Niobium replacing hafnium in HfTa4C5 (space group R-3m) (site fraction 1/4) was studied in PET-OMAD-S (machine-learned potential), where its substitution energy equals 1.00 eV.

Within PBE, O substituting for N (site 2 of 2) in δ-MoN (space group P63mc) (1 in 16) is found to have a substitution energy of -1.14 eV.

Antimony replacing germanium in MoGeSi (space group I4mm) (site fraction 1/9) was studied in PBEsol, where its substitution energy equals 1.31 eV.

Sulfur replacing nitrogen in Ga4PN3 (space group P-43m) (site fraction 1/12) was studied in r2SCAN (remark: doubtful), where its substitution energy equals -0.41 eV.

Within PW91, Hg substituting for B in calcite-type InBO3 (space group R-3c) (1 in 8) (remark: doubtful: it includes the strain energy of another functional's geometry) is found to have a substitution energy of 9.64 eV.

Cadmium replacing gallium in Sc2GaN3 (space group I4/mmm) (site fraction 1/5) was studied in MACE-MPA-0 (machine-learned potential) (remark: doubtful: this method may have relaxed the cell to another structure than the given one), where its substitution energy equals 0.85 eV.

Tantalum replacing zirconium in Hf2ZrBC2 (space group P3m1) (site fraction 1/4) was studied in PET-OMat-S (machine-learned potential), where its substitution energy equals -0.13 eV.

Within r2SCAN, arsenic replacing phosphorus (3-fold site) in MoNiP (space group P-62m) (site fraction 1/9) (remark: doubtful: it includes the strain energy of another functional's geometry) is found to have a substitution energy of 1.19 eV.

Within PBEsol, arsenic replacing silicon (site 5 of 5) in CSi5 (space group P-6m2) (site fraction 1/30) is found to have a substitution energy of 0.26 eV.

Sb substituting for Ti in TiPtSe4 (space group P-3m1) (1 in 4) was studied in PBE (remark: doubtful: it includes the strain energy of another functional's geometry), where its substitution energy equals 2.88 eV.

Within PBE, aluminum replacing carbon in SiC2N4 (space group Pn-3m) (site fraction 1/8) is found to have a substitution energy of 2.52 eV.

Within PBEsol, Mo substituting for Hf in HfZrCN (space group P3m1) (1 in 9) is found to have a substitution energy of 2.03 eV.

Within SevenNet-l3i5 (machine-learned potential), Au substituting for Pd (4-fold site) in Pd2Si (space group Pnma) (1 in 16) is found to have a substitution energy of 1.26 eV.

Within PET-MAD-S 1.6 (machine-learned potential), magnesium replacing scandium in C15 ScAl2 (site fraction 1/8) is found to have a substitution energy of 1.36 eV.

In substituting for Bi (site 7 of 8) in Bi4S3Se3 (space group Pm) (1 in 16) was studied in LDA, where its substitution energy equals -0.14 eV.

Bromine replacing sulfur in a sheet of MoS2 (site fraction 1/24) was studied in PBE (remark: doubtful: it includes the strain energy of another functional's geometry), where its substitution energy equals 1.69 eV.